DFT results

## gold (Au)
LDA (VWN) results
N(E) within ~0.2 eV of EF: 0.292 states/eV per atom
average band velocity magnitude at EF: 13.20 10⁵ m/s

## galena (PbS) (Fm-3m), (001) surface, 11.8 Å film
DFT-PBE results
IP: 4.3 eV
experiment: PbS (Fm-3m): ionisation energy = 5 eV (photoemission threshold)

## GeNiPdSi (P2₁, No. 4)
DFT-PBEsol results
mean atomic volume: 14 Å³/atom

## hafnium(IV) telluride (HfTe₂) (P3̄m1, No. 164), Bi_Hf, 1 of 9 replaced
PBE+D3(BJ) results
length of lattice vector a: 3.964 Å
length of lattice vector c: 6.507 Å
mean dopant-site bond length (CN = 6): 3.048 Å
change in average atomic volume: 3.365 %

## BiSbSeTe2, neutral Bi-on-Sb antisite in a sheet, 20-atom cell, from the pure elements
PET-OMat-S (machine-learned potential) results
defect formation energy: -0.3 eV

## 3R-TaS2 (R3m)
PBE+rVV10L results
formation enthalpy: -1.1 eV/atom
experiment: TaS2 (phase not stated): formation enthalpy = -354 kJ/mol (298.15 K)

## silicon(IV) oxide (SiO₂), (110) surface slab, thickness of about 9 Å, with substitution of the outermost O by Se
optB88-vdW results
work function: 3.4 eV

## MgAg3 (I4/mmm), neutral Mg-on-Ag antisite (site 1 of 2), 32-atom cell
DFT-PBEsol results
mean outward NN displacement Δr around the defect: 0.017 Å
maximum host-atom displacement: 0.095 Å

## SiSeS (I212121)
DFT-PBE results
mean atomic volume: 25 Å³/atom

## tin(II) oxide (SnO) (Pmn2₁, No. 31), two-dimensional crystal, 2 ML
HSE06@PBE results
electron affinity (EA): 2.9 eV
experiment: SnO (P4/nmm): electron affinity = 3.8 eV (printed film about 4 nm thick, UPS)

## Mo₃ReS₆Se₂ (Cm, No. 8), Moᵢ×, pure-element reservoirs, 24-atom supercell
r²SCAN+rVV10 results
remark: doubtful: it includes the strain energy of another functional's geometry
defect formation energy: 1.4 eV

## BrN₄SiY₃ (P4̄3m, No. 215), In_Y, 1 of 12 replaced
DFT-PBE results
length of lattice vector a: 5.246 Å
mean dopant-site bond length (CN = 6): 2.519 Å
change in average atomic volume: -0.009 %